| compound | system | theory | remark | thermochemical threshold energy at 0 K [eV] |
|---|---|---|---|---|
| dissociative electron capture by gaseous InBr3(C2H4) to form the InBr3⁻ anion and neutral C2H4 | - | r2SCAN-D4//ωB97X-D3(BJ) | not checked against measurements | -2.01 |
| gas-phase dissociative electron attachment e⁻ + nOctSH → CH2CH2CH2CH2CH2CH2SH⁻ (rearranged) + C2H5 | parent molecule: 1-octanethiol | r2SCAN-D4//ωB97X-D3(BJ) | not checked against measurements | 0.95 |